First-principles data

Crystal & Space group & System & Functional & Remark & Result \\
\hline
ordered Zn₀.₅Hg₀.₅Se & No. 65 & - & Stillinger-Weber (force field) & - & bulk modulus B0 60 GPa \\
ordered Ga₀.₈Al₀.₂P₀.₆As₀.₄ & No. 160 & - & PET-MAD-S 1.6 (machine-learned potential) & - & formation enthalpy -0.5 eV per atom \\
W₄Pt & No. 166 & on the lattice of V4Pt & DFT (PBEsol) & - & ρ(300 K) 21 micro-ohm cm \\
RuMn & R-3m & on the lattice of NiMn & HSE06 hybrid DFT & - & mean density of states in a window of roughly ±0.2 eV centred on EF 1.025 states/eV per atom; mean Fermi velocity ⟨vF⟩ 4.415 10⁵ m/s \\
Mg2SSe & R-3m & -0.5% biaxial strain in the (0001) plane & DFT (PBEsol) & - & atomic volume 19 Å^3/atom \\
YCuInGa₄ & No. 123 & - & SevenNet-0 (machine-learned potential) & - & formation enthalpy -0.3 eV per atom \\
H₄GeNCl₃ & No. 146 & at 1 GPa & DFT-LDA & - & atomic volume 15 Å^3/atom \\
SrAgPtSi₂ & No. 119 & - & SevenNet-l3i5 (machine-learned potential) & - & C44 41.28 GPa; Poisson's ratio (Voigt–Reuss–Hill average) 0.344; longitudinal sound velocity vl (polycrystalline) 4.231 km s⁻¹; vt (polycrystal) 2.065 km s⁻¹; Debye temperature (elastic) 257.8 K \\
ordered HfS₀.₅SeTe₀.₅ & No. 156 & - & rVV10 & without LO-TO splitting & top zone-centre optical mode 281 1/cm \\
ordered NaAl₀.₅Ga₀.₅Te₂ & No. 121 & - & r2SCAN-L & - & calculated direct gap Eg,dir 0.994 eV \\
cadmium monoxide & No. 87 & +3.6% uniaxial strain along [100] & PET-OMAD-S (machine-learned potential) & - & wavenumber of the lowest-lying optical phonon at the Brillouin zone centre (negative if imaginary) 39.34 1/cm \\
Sc₂Cu₃RhSi₄ & No. 21 & - & PET-OMat-S (machine-learned potential) & - & bulk modulus B0 130 GPa \\
Hf₂GeTiO₈ & No. 65 & - & MACE-MPA-0 (machine-learned potential) & - & atomic volume 11 Å^3/atom \\
La6Sc2SO & Fm-3m & - & DFT (PBEsol) & doubtful: the cell and its end members may not have kept one structure & excess enthalpy over a mechanical mixture of Pm3̄m La₃ScO and Pm3̄m La₃ScS -7.808 meV/atom \\
VNi & P21/m & +0.8% uniaxial strain along [010] & DFT (PBEsol) & - & wavenumber of the lowest-lying optical phonon at the Brillouin zone centre (negative if imaginary) 128.1 1/cm \\
Al3P2As & P-4m2 & - & PET-OMat-S+D3(BJ) (machine-learned potential) & without LO-TO splitting & top zone-centre optical mode 476 1/cm \\